Simulation summary

According to HSE, the tetragonal ZrNbGa(100) surface (No. 129) (9.6 Å thick layer) has a near-Fermi-level density of states (DOS, window half-width ≈ 0.2 eV) of 0.646 states/eV per atom.